Computed values

r2SCAN+SOC predicts that positive charge carriers (holes) in ordered Sn₀.₈₇₅Ge₀.₁₂₅O₂ (Immm) has a Seebeck coefficient S at T = 600 K and doping concentration 1e+18 cm⁻³ of 642 μV/K, a Seebeck coefficient S at T = 600 K and doping concentration 1e+19 cm⁻³ of 444 μV/K, a Seebeck coefficient S at T = 600 K and doping concentration 1e+20 cm⁻³ of 251 μV/K and a Seebeck coefficient S at T = 600 K and doping concentration 1e+21 cm⁻³ of 85 μV/K.
HSE06+SOC predicts that CB electrons in LaZnSbO (P4/nmm) has a Seebeck coefficient S at T = 600 K and doping concentration 1e+18 cm⁻³ of -321 μV/K, a Seebeck coefficient S at T = 600 K and doping concentration 1e+19 cm⁻³ of -239 μV/K and a Seebeck coefficient S at T = 600 K and doping concentration 1e+20 cm⁻³ of -79 μV/K.